tetragonal (P42/nmc) ZrO2 with Ba on 3.12% of the cation sites and compensating vacancies on 1.56% of the O sites, clamped to the polar phase's (111) plane at -2% biaxial strain, in its own lowest orientation, one quasi-random Zr31BaO63 cell
functional: r2SCAN+rVV10
remark: the tetragonal cell is distorted, and is tetragonal only on average
ECN of Ba: 7.5
mean bond distance of Ba to its bonded neighbours: 2.588 angstrom
ECN of Zr: 6.5
mean bond distance of Zr to its bonded neighbours: 2.142 angstrom
ECN of O: 3.3
mean bond distance of O to its bonded neighbours: 2.145 angstrom

P42/nmc-phase Hf0.5Zr0.5O2 whose cation sites are 3.12% Ba and whose O sites are 1.56% vacant, the vacancies compensating the dopant, clamped to the polar phase's (001) plane at +3% biaxial strain, in its own lowest orientation, one quasi-random Zr16Hf15BaO63 cell
functional: r2SCAN+rVV10
remark: the tetragonal cell is distorted, and is tetragonal only on average
ECN of Ba: 7.9
mean bond distance of Ba to its bonded neighbours: 2.644 angstrom
ECN of Hf: 6.0
mean bond distance of Hf to its bonded neighbours: 2.118 angstrom
ECN of Zr: 6.0
mean bond distance of Zr to its bonded neighbours: 2.137 angstrom

Ba-doped orthorhombic Pbcn HfO2 with 3.12% of cation sites doped and charge-compensating O vacancies on 1.56% of O sites, clamped to the polar phase's (001) plane at +1% biaxial strain, in its own lowest orientation, one quasi-random Hf31BaO63 cell
functional: r2SCAN+rVV10
ECN of Ba: 6.1
mean bond distance of Ba to its bonded neighbours: 2.602 angstrom
ECN of Hf: 5.8
mean bond distance of Hf to its bonded neighbours: 2.095 angstrom
ECN of O: 2.9
mean bond distance of O to its bonded neighbours: 2.097 angstrom